First-principles data

NbRu2Al (P4/mmm, no. 123) was studied in PBE, where its heat of formation equals -0.58 eV/atom.
NbMoSe3S (P3m1) was studied in r2SCAN+rVV10 (remark: doubtful: it includes the strain energy of another functional's geometry), where its heat of formation equals -0.91 eV/atom.
Within MACE-MPA-0 (machine-learned potential), MoFeCu2 (Pmmm) is found to have a heat of formation of 0.26 eV/atom.
Within PBEsol, ZrPtGe (F-43m, no. 216) is found to have a heat of formation of -1.03 eV/atom.
Mg2MoN2F (P-6m2, no. 187) was studied in PBE, where its heat of formation equals -1.11 eV/atom.
Within PW91, GaAlB2N4 (P1, no. 1) (58% unlike-species pairs, P1 ordering) is found to have a heat of formation of -1.02 eV/atom.
Within RPBE, AgNbO2S (Ima2, no. 46) (remark: doubtful: it includes the strain energy of another functional's geometry) is found to have a heat of formation of -1.32 eV/atom.
Within revPBE, silicon carbide (R3m, no. 160) (remark: doubtful: it includes the strain energy of another functional's geometry) is found to have a heat of formation of -0.10 eV/atom. Measurements on SiC (phase not stated) find a formation enthalpy of -65.3 kJ/mol (298 K, marked uncertain).
Within revPBE+D3(BJ), Mg5Se4Te (I-4m2, no. 119) is found to have a heat of formation of -1.07 eV/atom.
Within LDA, NbTi3O8 (C222) (remark: doubtful: it includes the strain energy of another functional's geometry) is found to have a heat of formation of -3.32 eV/atom.
NbW2MoSe8 (Pmm2, no. 25) was studied in r2SCAN+D3(BJ), where its heat of formation equals -0.74 eV/atom.
PdAu7 (Cmmm, no. 65) was studied in PBEsol, where its heat of formation equals -0.03 eV/atom.